DFT results

Within DFT-r2SCAN, Mg4ZnHg3F8 [R-3m] (remark: doubtful: the cell and its end members may not have kept one structure) is found to have a ΔH_mix relative to MgHgF2 (R-3m) and MgZnF2 (R-3m) of 1.671 meV/atom.